dissociative electron capture by gaseous CF3CH=CF2 to yield CF2CHCF2 and F⁻, parent molecule: 1,1,3,3,3-pentafluoropropene | ωB97M-V//ωB97X-D3(BJ) (remark: not checked against measurements) | thermodynamic threshold (T = 0 K) 1.69 eV
the gas-phase ion-pair formation e⁻ + nPrOH → nPr⁺ (rearranged) + OH⁻ + e⁻, parent molecule: 1-propanol | r2SCAN-D4//ωB97X-D3(BJ) (remark: not checked against measurements) | thermodynamic threshold (T = 0 K) 9.32 eV
electron-impact ion-pair formation from gas-phase Ga(OH) giving Ga⁺ + OH⁻ | ωB97M-V//ωB97X-D3(BJ) (remark: not checked against measurements) | thermodynamic threshold (T = 0 K) 8.86 eV
dissociative electron attachment to gas-phase RuOBr3 yielding RuBr3⁻ + O | B2GP-PLYP-D3(BJ)//ωB97X-D3(BJ) (remark: not checked against measurements) | thermodynamic threshold (T = 0 K) 1.09 eV
the gas-phase ion-pair formation e⁻ + LaH(vinyl)2 → LaH(vinyl)⁺ + C2H3⁻ + e⁻ | CCSD(T)//ωB97X-D3(BJ) (remark: not checked against measurements) | thermodynamic threshold (T = 0 K) 7.89 eV
the gas-phase dissociative electron attachment e⁻ + VO2(OH) → VO2 + OH⁻ | B2GP-PLYP-D3(BJ)//ωB97X-D3(BJ) (remark: not checked against measurements) | thermodynamic threshold (T = 0 K) 3.30 eV
ion-pair process e⁻ + RhCl(CO)3 → [RhCl(CO)2]⁻ + [CO]⁺ + e⁻ (gas phase) | PBE0-D3(BJ)//ωB97X-D3(BJ) (remark: not checked against measurements) | thermodynamic threshold (T = 0 K) 13.12 eV
dissociative (e,2e) reaction of gas-phase TaH2F2 leading to neutral TaHF2 and the H⁺ ion | CCSD(T)//ωB97X-D3(BJ) (remark: not checked against measurements; a ground state's spin is unsure) | thermodynamic threshold (T = 0 K) 16.64 eV